Relaxed structures from a DFT study of an N dangling bond (backed by two Si and one Ga) near the interface of Si3N4 on the polar faces of Al0.25Ga0.75N

They can include metastable forms and reference structures, such as a clean host or a free molecule. Learned potentials proposed many of the starting structures, and made any amorphous part.

A reaction's end (Al20Ga55H23N146Si50), relaxed in HSE06:
294
Lattice="11.4786 0 0 -0.4415 11.4701 0 -0.3003 -0.2072 23.7841" pbc="T T T"
H 7.303 10.315 0.02
N 10.198 1.203 0.473
N 0.04 6.633 0.534
N 9.173 4.41 0.676
N 6.992 1.982 0.799
N 3.832 2.716 0.831
N 0.751 3.524 0.835
N 6.09 5.028 0.762
N 2.124 8.902 0.844
N 10.564 9.683 0.827
N 4.305 11.077 0.77
N 8.306 7.374 0.919
N 5.245 8.043 0.914
N 1.637 0.417 0.956
N 3.101 5.808 0.961
N 7.473 10.422 1.008
Ga 8.744 2.499 1.242
Ga 10.141 7.86 1.333
Al 9.253 10.971 1.319
Ga 6.539 0.275 1.42
Ga 3.364 0.895 1.434
Al 0.406 1.68 1.354
Ga 5.688 3.192 1.395
Ga 10.952 4.874 1.392
Ga 7.834 5.575 1.44
Ga 1.789 7.052 1.373
Al 0.84 10.191 1.422
Ga 2.579 4.096 1.456
Al 4.765 6.269 1.452
Ga 6.988 8.633 1.544
Ga 3.902 9.331 1.494
N 9.23 10.939 3.236
N 0.359 1.757 3.271
N 8.794 2.517 3.251
N 10.965 4.848 3.306
N 10.104 7.842 3.292
N 0.863 10.077 3.329
N 6.529 0.205 3.369
N 3.496 0.956 3.38
N 5.663 3.322 3.354
N 2.577 4.055 3.402
N 7.827 5.548 3.364
N 4.829 6.33 3.372
N 1.735 7.114 3.369
N 3.9 9.322 3.419
N 6.95 8.614 3.451
Ga 1.689 0.448 3.913
Ga 10.1 1.244 3.94
Ga 7 2.014 3.925
Ga 9.204 4.288 3.948
Al 3.043 5.83 3.917
Ga 10.549 9.648 3.93
Ga 3.905 2.756 3.985
Ga 0.805 3.522 3.962
Al 6.09 5.056 3.972
Ga -0.031 6.609 3.99
Ga 8.332 7.342 3.976
Al 5.218 8.079 4.013
Al 2.141 8.855 3.996
Ga 7.455 10.436 3.968
Ga 4.347 11.144 4.033
N 3.003 5.843 5.844
N 1.697 0.461 5.888
N 10.1 1.227 5.892
N 6.991 1.958 5.897
N 3.898 2.75 5.927
N 0.777 3.544 5.917
N 9.255 4.3 5.898
N 6.11 5.043 5.857
N -0.029 6.559 5.94
N 8.338 7.36 5.912
N 5.195 8.129 5.892
N 2.168 8.852 5.896
N 10.538 9.651 5.88
N 7.426 10.455 5.92
N 4.372 11.129 5.983
Al 6.551 0.213 6.529
Ga 8.764 2.498 6.51
Ga 5.672 3.258 6.529
Ga 2.573 4.052 6.517
Al 10.986 4.801 6.52
Ga 7.877 5.558 6.495
Ga 4.777 6.32 6.512
Al 1.726 7.094 6.487
Ga 10.116 7.874 6.53
Ga 6.979 8.644 6.503
Al 3.898 9.365 6.521
Ga 0.835 10.146 6.544
Ga 9.214 10.916 6.541
Ga 3.456 0.964 6.56
Ga 0.388 1.737 6.552
N 6.542 0.216 8.434
N 10.996 4.79 8.415
N 7.831 5.552 8.431
N 1.732 7.095 8.376
N 6.95 8.625 8.447
N 3.927 9.328 8.411
N 3.428 1 8.522
N 0.421 1.698 8.522
N 8.761 2.501 8.451
N 5.636 3.283 8.487
N 2.616 4.007 8.477
N 4.831 6.314 8.472
N 10.109 7.91 8.471
N 0.85 10.189 8.517
N 9.215 10.913 8.492
Ga 9.203 4.309 9.025
Al 6.111 5.032 9.049
Ga -0.034 6.604 9.018
Ga 8.317 7.358 9.014
Al 5.227 8.089 9.026
Ga 10.092 1.234 9.104
Ga 6.985 1.998 9.089
Al 3.903 2.757 9.098
Ga 0.848 3.513 9.122
Ga 3.026 5.814 9.086
Ga 2.159 8.856 9.106
Ga 7.43 10.408 9.084
Ga 4.315 11.133 9.062
Al 1.722 0.452 9.162
Ga 10.563 9.692 9.187
N 9.202 4.312 10.949
N 6.133 4.999 10.943
N -0.011 6.645 10.94
N 8.347 7.379 10.922
N 5.216 8.084 10.914
N 10.072 1.293 11.047
N 3.908 2.763 10.997
N 2.969 5.841 11.033
N 7.434 10.409 11.048
N 4.271 11.046 11.003
N 1.691 0.449 11.083
N 7.042 1.981 11.06
N 0.825 3.492 11.117
N 2.183 8.806 11.074
N 10.561 9.753 11.207
Ga 10.98 4.866 11.51
Ga 6.469 0.168 11.592
Al 0.358 1.705 11.639
Al 8.792 2.578 11.573
Ga 5.673 3.228 11.628
Ga 7.866 5.618 11.579
Ga 4.787 6.27 11.554
Ga 10.102 7.897 11.6
Ga 6.987 8.593 11.563
Al 3.931 9.264 11.598
Ga 3.479 0.965 11.7
Al 1.674 7.072 11.672
Ga 2.607 4.055 11.771
Ga 9.135 11.025 11.75
Ga 0.946 10.116 11.863
H 0.243 1.495 13.216
H 3.706 1.119 13.282
N 6.102 0.03 13.426
N 8.954 2.944 13.379
N 10.822 5.2 13.432
N 6.98 8.269 13.45
N 8.092 5.761 13.493
N 5.014 6.102 13.453
N 1.395 7.157 13.544
N 9.992 7.809 13.493
N 2.948 4.279 13.646
N 4.059 8.688 13.553
N 5.57 3.143 13.736
N 9.024 0.004 13.808
N 1.573 9.831 13.814
H 0.002 4.532 13.861
Si 9.185 4.566 13.907
H 4.265 9.621 13.944
H 6.538 3.403 13.952
Si 8.397 7.405 14.006
Si 5.489 7.612 14.041
Si -0.211 6.84 14.111
Si 4.539 4.656 14.208
H 0.477 2.626 14.297
Si 2.384 8.347 14.311
H 9.32 10.979 14.359
Si 5.616 1.358 14.458
Si 6.96 11.199 14.491
Si 8.853 1.726 14.563
N 0.576 3.374 14.991
Si 2.182 3.908 15.116
Si 0.896 10.597 15.112
N 7.272 1.396 15.151
N 1.526 0.796 15.383
N 10.672 10.645 15.534
N 9.299 4.346 15.566
N 3.363 2.738 15.7
N 8.46 7.856 15.713
N 4.66 0.473 15.766
N 10.111 1.838 15.765
N 5.688 7.653 15.755
N 6.586 10.183 15.787
N 4.641 4.846 15.941
N -0.391 6.797 15.865
Si 10.659 3.45 16.017
N 2.806 8.046 16.003
Si -0.096 0.801 16.137
Si 3.022 1.178 16.143
H 9.127 5.127 16.179
N 1.922 5.258 16.241
H 7.315 4.054 16.348
H 6.756 4.542 16.332
Si 7.032 8.593 16.291
Si 9.8 7.586 16.748
Si 4.369 7.93 16.744
Si 4.5 3.351 16.845
N 1.28 10.016 16.75
Si 5.265 10.869 16.775
H 6.373 2.058 16.941
Si 0.477 5.754 17.005
Si 3.403 5.406 17.057
Si -0.368 10.196 17.154
Si 2.507 9.159 17.448
N 4.239 9.577 17.375
N 11.078 4.207 17.471
N 5.638 2.347 17.589
H 6.787 6.114 17.745
N 2.582 1.36 17.788
N 10.292 8.916 17.792
N -0.148 0.312 17.862
N 9.397 6.431 17.942
N 6.833 0.128 18.034
N 4.034 6.708 17.952
N 7.078 8.776 18.007
N 3.464 4.016 18.061
H 2.017 0.625 18.186
N 0.598 6.75 18.439
H 8.73 2.145 18.548
Si 7.928 6.007 18.664
Si 7.359 10.368 18.732
Si 2.659 2.732 18.799
Si 10.059 3.893 18.901
Si 5.885 1.281 19.013
N 9.647 2.213 18.979
N 8.348 4.436 19.195
Si 10.564 6.518 19.228
N 2.106 8.847 19.186
Si 10.36 0.687 19.277
N 8.97 10.678 19.355
Si 10.101 9.302 19.49
Si 6.499 8.129 19.57
Si 4.265 6.283 19.67
N 4.97 -0.064 19.814
N 1.291 3.031 19.831
Si 1.597 7.268 19.787
N 10.925 4.982 19.931
N 3.807 2.298 19.98
N 5.416 4.91 20.024
N 2.556 5.864 20.128
N 7.497 6.871 20.116
N 4.891 7.929 20.118
N 6.389 2.488 20.222
N 9.893 7.778 20.171
N 6.634 9.759 20.171
Si 7.099 4.057 20.292
N 2.132 0.321 20.362
N -0.031 9.892 20.439
Si 1.714 10.065 20.425
Si 1.118 4.661 20.468
Si 4.888 3.372 20.61
Si 3.764 0.736 20.656
Si 4.778 9.743 20.653
Si 1.122 1.601 20.91
N 10.984 0.936 21.001
H -0.388 10.705 20.955
Si 8.692 7.383 21.326
H 0.145 8.224 21.349
N 0.691 7.365 21.4
N 3.135 9.889 21.521
Si 7.258 10.097 21.768
N 8.368 0.282 22.021
N 7.344 4.324 22.031
N 0.768 4.83 22.182
N 9.542 6.034 22.216
N 8.203 8.754 22.179
H 7.563 0.831 22.338
N 4.063 0.942 22.332
N 4.504 3.645 22.267
N 5.528 10.15 22.255
Si 9.807 1.256 22.377
N 1.664 2.298 22.397
N 10.105 3.036 22.383
H 5.46 6.139 22.391
Si -0.171 6.241 22.494
Si 8.954 4.407 22.687
Si 5.76 4.75 22.791
Si 4.049 10.829 22.804
Si 3.418 2.414 22.895
Si 0.364 3.351 22.896
H 1.893 8.683 23.608
H 10.214 9.459 23.589
H 7.951 7.33 23.694
H 4.975 7.888 23.679

A reaction's end (Al20Ga55H23N146Si50), relaxed in HSE06:
294
Lattice="11.4786 0 0 -0.4415 11.4701 0 -0.3003 -0.2072 23.7841" pbc="T T T"
H 7.302 10.315 0.019
N 10.199 1.202 0.473
N 0.041 6.633 0.534
N 9.174 4.41 0.676
N 6.993 1.981 0.798
N 3.833 2.716 0.83
N 0.751 3.524 0.835
N 6.09 5.027 0.761
N 2.125 8.901 0.844
N 10.565 9.683 0.827
N 4.306 11.077 0.77
N 8.307 7.374 0.919
N 5.246 8.042 0.913
N 1.638 0.417 0.956
N 3.101 5.807 0.961
N 7.473 10.422 1.007
Ga 8.745 2.499 1.242
Ga 10.142 7.859 1.333
Al 9.254 10.971 1.319
Ga 6.54 0.275 1.42
Ga 3.365 0.894 1.434
Al 0.407 1.68 1.354
Ga 5.689 3.192 1.395
Ga 10.952 4.874 1.392
Ga 7.834 5.574 1.44
Ga 1.789 7.052 1.373
Al 0.841 10.19 1.422
Ga 2.58 4.096 1.455
Al 4.765 6.269 1.452
Ga 6.989 8.632 1.544
Ga 3.902 9.33 1.494
N 9.23 10.938 3.235
N 0.36 1.757 3.271
N 8.794 2.516 3.25
N 10.966 4.847 3.305
N 10.104 7.842 3.292
N 0.864 10.076 3.329
N 6.53 0.205 3.368
N 3.497 0.955 3.38
N 5.664 3.322 3.354
N 2.577 4.055 3.402
N 7.828 5.547 3.363
N 4.829 6.329 3.372
N 1.735 7.113 3.369
N 3.9 9.322 3.419
N 6.951 8.614 3.451
Ga 1.689 0.447 3.913
Ga 10.1 1.243 3.939
Ga 7.001 2.013 3.924
Ga 9.205 4.287 3.948
Al 3.044 5.83 3.916
Ga 10.549 9.648 3.929
Ga 3.906 2.755 3.985
Ga 0.805 3.521 3.962
Al 6.091 5.056 3.972
Ga -0.031 6.608 3.99
Ga 8.333 7.342 3.975
Al 5.218 8.079 4.013
Al 2.142 8.854 3.995
Ga 7.456 10.435 3.968
Ga 4.348 11.144 4.032
N 3.003 5.843 5.844
N 1.698 0.46 5.887
N 10.1 1.227 5.891
N 6.992 1.957 5.897
N 3.899 2.75 5.927
N 0.778 3.544 5.916
N 9.255 4.299 5.898
N 6.111 5.042 5.857
N -0.028 6.558 5.939
N 8.338 7.359 5.911
N 5.196 8.129 5.892
N 2.168 8.852 5.896
N 10.539 9.651 5.88
N 7.426 10.454 5.919
N 4.373 11.129 5.983
Al 6.552 0.213 6.529
Ga 8.765 2.498 6.509
Ga 5.672 3.258 6.529
Ga 2.573 4.051 6.517
Al 10.986 4.801 6.519
Ga 7.877 5.557 6.495
Ga 4.777 6.319 6.512
Al 1.727 7.093 6.486
Ga 10.116 7.873 6.53
Ga 6.979 8.644 6.503
Al 3.899 9.364 6.521
Ga 0.835 10.146 6.544
Ga 9.214 10.916 6.541
Ga 3.457 0.964 6.56
Ga 0.389 1.736 6.552
N 6.542 0.215 8.434
N 10.996 4.789 8.415
N 7.832 5.552 8.431
N 1.732 7.095 8.376
N 6.95 8.625 8.447
N 3.928 9.328 8.411
N 3.428 0.999 8.522
N 0.421 1.698 8.522
N 8.762 2.501 8.451
N 5.637 3.283 8.487
N 2.617 4.006 8.477
N 4.832 6.314 8.472
N 10.109 7.91 8.471
N 0.85 10.188 8.516
N 9.215 10.912 8.492
Ga 9.204 4.309 9.025
Al 6.111 5.031 9.048
Ga -0.033 6.603 9.018
Ga 8.318 7.358 9.013
Al 5.228 8.088 9.026
Ga 10.092 1.234 9.104
Ga 6.985 1.998 9.089
Al 3.903 2.756 9.098
Ga 0.849 3.513 9.122
Ga 3.027 5.814 9.085
Ga 2.159 8.856 9.106
Ga 7.431 10.407 9.083
Ga 4.316 11.132 9.062
Al 1.722 0.451 9.162
Ga 10.564 9.692 9.187
N 9.203 4.312 10.949
N 6.133 4.999 10.943
N -0.011 6.644 10.94
N 8.347 7.379 10.922
N 5.216 8.083 10.914
N 10.072 1.292 11.047
N 3.909 2.763 10.997
N 2.97 5.841 11.032
N 7.434 10.409 11.047
N 4.271 11.045 11.003
N 1.692 0.448 11.083
N 7.043 1.98 11.06
N 0.826 3.492 11.117
N 2.183 8.806 11.074
N 10.562 9.752 11.207
Ga 10.981 4.866 11.51
Ga 6.47 0.167 11.592
Al 0.359 1.705 11.639
Al 8.792 2.577 11.573
Ga 5.673 3.228 11.628
Ga 7.867 5.617 11.579
Ga 4.788 6.27 11.554
Ga 10.103 7.897 11.6
Ga 6.988 8.592 11.563
Al 3.932 9.263 11.598
Ga 3.479 0.964 11.7
Al 1.674 7.071 11.672
Ga 2.608 4.054 11.771
Ga 9.136 11.025 11.751
Ga 0.947 10.116 11.862
H 0.243 1.497 13.216
H 3.707 1.119 13.283
N 6.102 0.029 13.426
N 8.955 2.943 13.379
N 10.823 5.2 13.432
N 6.98 8.268 13.45
N 8.092 5.76 13.492
N 5.014 6.102 13.453
N 1.395 7.157 13.544
N 9.992 7.809 13.492
N 2.948 4.279 13.646
N 4.06 8.688 13.553
N 5.571 3.143 13.736
N 9.025 0.003 13.807
N 1.573 9.83 13.814
H 0.003 4.532 13.86
Si 9.186 4.566 13.907
H 4.266 9.62 13.944
H 6.539 3.403 13.952
Si 8.397 7.404 14.006
Si 5.489 7.612 14.041
Si -0.211 6.84 14.111
Si 4.539 4.655 14.208
H 0.477 2.626 14.296
Si 2.384 8.347 14.311
H 9.321 10.978 14.358
Si 5.616 1.358 14.457
Si 6.96 11.198 14.491
Si 8.854 1.725 14.563
N 0.576 3.373 14.991
Si 2.182 3.908 15.116
Si 0.896 10.596 15.112
N 7.272 1.395 15.151
N 1.526 0.796 15.382
N 10.672 10.645 15.535
N 9.3 4.346 15.565
N 3.363 2.738 15.7
N 8.46 7.855 15.713
N 4.661 0.473 15.765
N 10.111 1.838 15.764
N 5.688 7.653 15.754
N 6.586 10.182 15.787
N 4.641 4.846 15.941
N -0.391 6.797 15.865
Si 10.659 3.45 16.017
N 2.806 8.046 16.002
Si -0.095 0.801 16.137
Si 3.023 1.178 16.143
H 9.126 5.126 16.179
N 1.922 5.257 16.241
H 7.313 4.054 16.348
H 6.756 4.544 16.335
Si 7.032 8.593 16.291
Si 9.8 7.586 16.748
Si 4.369 7.93 16.744
Si 4.5 3.35 16.845
N 1.28 10.015 16.75
Si 5.265 10.869 16.775
H 6.373 2.059 16.941
Si 0.476 5.753 17.005
Si 3.403 5.406 17.057
Si -0.368 10.196 17.154
Si 2.507 9.159 17.447
N 4.239 9.577 17.375
N 11.078 4.206 17.471
N 5.638 2.347 17.588
H 6.786 6.115 17.745
N 2.582 1.359 17.787
N 10.292 8.915 17.792
N -0.147 0.312 17.862
N 9.397 6.431 17.942
N 6.833 0.127 18.034
N 4.034 6.708 17.952
N 7.078 8.776 18.007
N 3.463 4.015 18.061
H 2.019 0.624 18.185
N 0.598 6.749 18.439
H 8.729 2.145 18.551
Si 7.928 6.007 18.664
Si 7.359 10.368 18.732
Si 2.659 2.731 18.799
Si 10.059 3.893 18.9
Si 5.885 1.281 19.012
N 9.646 2.213 18.979
N 8.347 4.436 19.195
Si 10.564 6.517 19.228
N 2.106 8.847 19.186
Si 10.36 0.687 19.277
N 8.97 10.678 19.354
Si 10.101 9.302 19.49
Si 6.499 8.129 19.57
Si 4.265 6.283 19.67
N 4.97 -0.065 19.814
N 1.291 3.03 19.83
Si 1.597 7.267 19.787
N 10.924 4.982 19.931
N 3.807 2.298 19.979
N 5.416 4.909 20.023
N 2.556 5.864 20.128
N 7.497 6.87 20.116
N 4.891 7.928 20.117
N 6.389 2.488 20.221
N 9.893 7.778 20.171
N 6.634 9.758 20.171
Si 7.099 4.057 20.291
N 2.132 0.321 20.362
N -0.031 9.892 20.439
Si 1.714 10.064 20.425
Si 1.118 4.66 20.468
Si 4.888 3.372 20.61
Si 3.764 0.735 20.656
Si 4.779 9.742 20.653
Si 1.122 1.6 20.91
N 10.984 0.935 21.001
H -0.388 10.704 20.955
Si 8.692 7.382 21.327
H 0.145 8.224 21.35
N 0.691 7.365 21.4
N 3.136 9.889 21.521
Si 7.258 10.097 21.768
N 8.368 0.281 22.021
N 7.345 4.324 22.03
N 0.768 4.83 22.182
N 9.542 6.033 22.216
N 8.202 8.753 22.18
H 7.563 0.832 22.334
N 4.063 0.941 22.332
N 4.505 3.645 22.266
N 5.527 10.15 22.254
Si 9.808 1.256 22.377
N 1.664 2.298 22.397
N 10.105 3.035 22.383
H 5.461 6.139 22.391
Si -0.171 6.24 22.494
Si 8.955 4.407 22.686
Si 5.761 4.75 22.79
Si 4.048 10.829 22.804
Si 3.418 2.414 22.894
Si 0.365 3.35 22.896
H 1.894 8.683 23.608
H 10.215 9.459 23.589
H 7.953 7.33 23.694
H 4.975 7.887 23.678
